DFT (r2SCAN) run on tantalum nitride (#189), H hopping between interstitial positions, highest TS for 3D diffusion, H coordination: 1 N, off-lattice host N finished: ħω of H (softer of two modes perpendicular to the path, fixed host) = 237 meV, energy ħω of the higher of the two H modes transverse to the diffusion path (frozen lattice) = 343 meV
DFT (r2SCAN) run on zirconium nitride (#225), H hopping between interstitial positions, at the top of the highest barrier on the 3D diffusion pathway, 2 Zr and 2 N neighboring H finished: ħω of H (softer of two modes perpendicular to the path, fixed host) = 123 meV, energy ħω of the higher of the two H modes transverse to the diffusion path (frozen lattice) = 332 meV
DFT (r2SCAN) run on aluminum (#225), H hopping between interstitial positions, at the highest-energy saddle point for 3D diffusion, H coordinated by 3 Al finished: ħω of H (softer of two modes perpendicular to the path, fixed host) = 145 meV, energy ħω of the higher of the two H modes transverse to the diffusion path (frozen lattice) = 145 meV
DFT (r2SCAN) run on copper dialuminide (#140), H hopping between interstitial positions, at the top of the highest barrier on the 3D diffusion pathway, 4 Al and 1 Cu neighboring H finished: ħω of H (softer of two modes perpendicular to the path, fixed host) = 84 meV, energy ħω of the higher of the two H modes transverse to the diffusion path (frozen lattice) = 132 meV
DFT (r2SCAN) run on diniobium nitride (#162), H at a vacancy trap on the N sublattice, lowest-energy N site, H coordinated to 6 Nb finished: lowest of the three local vibrational mode energies of H (host atoms fixed) = 96 meV, H vibrational energy ħω (middle of three modes, frozen host lattice) = 106 meV, vibrational quantum hν of H in a rigid host (stiffest of three modes) = 106 meV
DFT (r2SCAN) run on tungsten mononitride (#221), H_i, energetically preferred site, H with 6 neighboring W finished: lowest of the three local vibrational mode energies of H (host atoms fixed) = 93 meV, H vibrational energy ħω (middle of three modes, frozen host lattice) = 93 meV, vibrational quantum hν of H in a rigid host (stiffest of three modes) = 93 meV
DFT (r2SCAN) run on RuAl (Pm-3m), H trapped at a vacancy of Al, H next to 1 Ru and 1 Al, one Ru atom moved from its own site to a site of Al finished: lowest of the three local vibrational mode energies of H (host atoms fixed) = 77 meV, H vibrational energy ħω (middle of three modes, frozen host lattice) = 78 meV, vibrational quantum hν of H in a rigid host (stiffest of three modes) = 225 meV
DFT (r2SCAN) run on scandium trialuminide (#221), H_i, additional low-lying site, H in 6-fold Al coordination, offset by 2.04 Å from the nearest unrelaxed Al position finished: lowest of the three local vibrational mode energies of H (host atoms fixed) = 101 meV, H vibrational energy ħω (middle of three modes, frozen host lattice) = 101 meV, vibrational quantum hν of H in a rigid host (stiffest of three modes) = 101 meV
DFT (r2SCAN) run on titanium disilicide (#63), H_i, another low-energy site, H with 2 Si and 2 Ti neighbors, 1.56 Å from the nearest ideal Si lattice position finished: lowest of the three local vibrational mode energies of H (host atoms fixed) = 98 meV, H vibrational energy ħω (middle of three modes, frozen host lattice) = 141 meV, vibrational quantum hν of H in a rigid host (stiffest of three modes) = 147 meV
DFT (r2SCAN) run on titanium monosilicide (#62), H at a vacancy trap on the Ti sublattice, H coordination: 3 Ti + 4 Si finished: lowest of the three local vibrational mode energies of H (host atoms fixed) = 88 meV, H vibrational energy ħω (middle of three modes, frozen host lattice) = 92 meV, vibrational quantum hν of H in a rigid host (stiffest of three modes) = 123 meV
DFT (r2SCAN) run on niobium (#229), H bound to a monovacancy, H at a site neighboring 5 Nb finished: lowest of the three local vibrational mode energies of H (host atoms fixed) = 67 meV, H vibrational energy ħω (middle of three modes, frozen host lattice) = 67 meV, vibrational quantum hν of H in a rigid host (stiffest of three modes) = 163 meV
DFT (r2SCAN) run on ruthenium dioxide (#136), H hopping between interstitial positions, highest saddle point on the [001] migration path, H adjacent to 2 O (remark: run without spin, though r2SCAN would give the crystal moments) finished: ħω of H (softer of two modes perpendicular to the path, fixed host) = 151 meV, energy ħω of the higher of the two H modes transverse to the diffusion path (frozen lattice) = 194 meV
DFT (r2SCAN) run on AlTiN2 (#141), H at a vacancy trap on the Al sublattice, H coordinated to 1 N, one Ti atom shifted from its own site onto the Al sublattice finished: lowest of the three local vibrational mode energies of H (host atoms fixed) = 103 meV, H vibrational energy ħω (middle of three modes, frozen host lattice) = 104 meV, vibrational quantum hν of H in a rigid host (stiffest of three modes) = 399 meV
DFT (r2SCAN) run on dinickel silicide (#62), H hopping between interstitial positions, at the top of the highest barrier on the 3D diffusion pathway, 3 Ni and 1 Si neighboring H finished: ħω of H (softer of two modes perpendicular to the path, fixed host) = 160 meV, energy ħω of the higher of the two H modes transverse to the diffusion path (frozen lattice) = 214 meV
DFT (r2SCAN) run on trinickel aluminide (#221), H_i, energetically preferred site, H with 6 neighboring Ni (remark: run without spin, though r2SCAN would give the crystal moments) finished: lowest of the three local vibrational mode energies of H (host atoms fixed) = 108 meV, H vibrational energy ħω (middle of three modes, frozen host lattice) = 108 meV, vibrational quantum hν of H in a rigid host (stiffest of three modes) = 108 meV
DFT (r2SCAN) run on palladium (#225), H bound to a monovacancy, H at a site neighboring 3 Pd (remark: run without spin, though r2SCAN would give the crystal moments) finished: lowest of the three local vibrational mode energies of H (host atoms fixed) = 111 meV, H vibrational energy ħω (middle of three modes, frozen host lattice) = 111 meV, vibrational quantum hν of H in a rigid host (stiffest of three modes) = 120 meV
DFT (r2SCAN) run on NbAl3 (I4/mmm), H migration by the interstitial mechanism, at the highest saddle for diffusion within the (001) plane, H next to 2 Al and 1 Nb finished: ħω of H (softer of two modes perpendicular to the path, fixed host) = 171 meV, energy ħω of the higher of the two H modes transverse to the diffusion path (frozen lattice) = 201 meV
RPBE run on nickel (#225), H_i, FM order, additional low-lying site, 4 Ni around H, nearest perfect-crystal Ni site 1.54 Å away finished: lowest of the three local vibrational mode energies of H (host atoms fixed) = 153 meV, H vibrational energy ħω (middle of three modes, frozen host lattice) = 153 meV, vibrational quantum hν of H in a rigid host (stiffest of three modes) = 153 meV
DFT (r2SCAN) run on Ti2CN (#141), H at a vacancy trap on the Ti sublattice, H at a site neighboring 1 C finished: lowest of the three local vibrational mode energies of H (host atoms fixed) = 56 meV, H vibrational energy ħω (middle of three modes, frozen host lattice) = 69 meV, vibrational quantum hν of H in a rigid host (stiffest of three modes) = 354 meV
DFT (r2SCAN) run on VC (Fm-3m), H migration by the interstitial mechanism, at the highest saddle for diffusion in three dimensions, H next to 2 C and 2 V (remark: run without spin, though r2SCAN would give the crystal moments) finished: ħω of H (softer of two modes perpendicular to the path, fixed host) = 75 meV, energy ħω of the higher of the two H modes transverse to the diffusion path (frozen lattice) = 258 meV
DFT (r2SCAN) run on tungsten (#223), H bound to a monovacancy, energetically most favorable W site, H adjacent to 4 W finished: lowest of the three local vibrational mode energies of H (host atoms fixed) = 48 meV, H vibrational energy ħω (middle of three modes, frozen host lattice) = 122 meV, vibrational quantum hν of H in a rigid host (stiffest of three modes) = 126 meV
DFT (r2SCAN) run on AlSc (#221), H at a vacancy trap on the Sc sublattice, H coordination: 2 Al + 3 Sc finished: lowest of the three local vibrational mode energies of H (host atoms fixed) = 76 meV, H vibrational energy ħω (middle of three modes, frozen host lattice) = 117 meV, vibrational quantum hν of H in a rigid host (stiffest of three modes) = 133 meV
DFT (r2SCAN) run on molybdenum mononitride (#62), H at a vacancy trap on the Mo sublattice, H at a site neighboring 1 N finished: lowest of the three local vibrational mode energies of H (host atoms fixed) = 89 meV, H vibrational energy ħω (middle of three modes, frozen host lattice) = 126 meV, vibrational quantum hν of H in a rigid host (stiffest of three modes) = 383 meV
DFT (r2SCAN) run on hafnium (#194), H hopping between interstitial positions, at the highest-energy saddle point for 3D diffusion, H coordinated by 3 Hf finished: ħω of H (softer of two modes perpendicular to the path, fixed host) = 194 meV, energy ħω of the higher of the two H modes transverse to the diffusion path (frozen lattice) = 199 meV
DFT (r2SCAN) run on NiSi (Pnma), H migration by the interstitial mechanism, at the highest saddle for diffusion along [010], H next to 2 Ni and 1 Si finished: ħω of H (softer of two modes perpendicular to the path, fixed host) = 84 meV, energy ħω of the higher of the two H modes transverse to the diffusion path (frozen lattice) = 257 meV
DFT (r2SCAN) run on Ta2AlC (P63/mmc), H migration by the interstitial mechanism, at the highest saddle for diffusion within the (001) plane, H next to 2 Al and 1 Ta finished: ħω of H (softer of two modes perpendicular to the path, fixed host) = 151 meV, energy ħω of the higher of the two H modes transverse to the diffusion path (frozen lattice) = 192 meV
DFT (r2SCAN) run on Ta2C (P-3m1), H migration by the interstitial mechanism, at the highest saddle for diffusion in three dimensions, H next to 1 C finished: ħω of H (softer of two modes perpendicular to the path, fixed host) = 265 meV, energy ħω of the higher of the two H modes transverse to the diffusion path (frozen lattice) = 274 meV
DFT (r2SCAN) run on hafnium carbide (#225), H at a vacancy trap on the Hf sublattice, H coordinated to 5 Hf, host C in off-lattice positions finished: lowest of the three local vibrational mode energies of H (host atoms fixed) = 85 meV, H vibrational energy ħω (middle of three modes, frozen host lattice) = 88 meV, vibrational quantum hν of H in a rigid host (stiffest of three modes) = 133 meV
DFT (r2SCAN) run on palladium silicide (#189), H_i, another low-energy site, H with 3 Pd and 1 Si neighbors, 1.66 Å from the nearest ideal Pd lattice position finished: lowest of the three local vibrational mode energies of H (host atoms fixed) = 37 meV, H vibrational energy ħω (middle of three modes, frozen host lattice) = 109 meV, vibrational quantum hν of H in a rigid host (stiffest of three modes) = 121 meV
DFT (r2SCAN) run on AlTi2C (#194), H hopping between interstitial positions, at the highest-energy saddle point for 3D diffusion, H coordinated by 1 C finished: ħω of H (softer of two modes perpendicular to the path, fixed host) = 272 meV, energy ħω of the higher of the two H modes transverse to the diffusion path (frozen lattice) = 301 meV
DFT (r2SCAN) run on Al3Ni2 (#164), H at a vacancy trap on the Al sublattice, lowest-energy Al site, H coordinated to 1 Ni finished: lowest of the three local vibrational mode energies of H (host atoms fixed) = 38 meV, H vibrational energy ħω (middle of three modes, frozen host lattice) = 38 meV, vibrational quantum hν of H in a rigid host (stiffest of three modes) = 232 meV
DFT (r2SCAN) run on trinickel silicide (#221), H_i, energetically preferred site, H with 6 neighboring Ni finished: lowest of the three local vibrational mode energies of H (host atoms fixed) = 126 meV, H vibrational energy ħω (middle of three modes, frozen host lattice) = 126 meV, vibrational quantum hν of H in a rigid host (stiffest of three modes) = 126 meV